Compound  Method  Remark  Upper limit of log10 k∞ (k∞ in s⁻¹) at 200 °C  Upper limit of log10 k∞ (k∞ in s⁻¹) at 300 °C  Upper limit of log10 k∞ (k∞ in s⁻¹) at 400 °C
gas-phase reaction YCp2F → YCp2 + F  a collision-limit estimate on ωB97M-V//PBE0-D3(BJ)  not checked against measurements  -57.1  -44.3  -35.2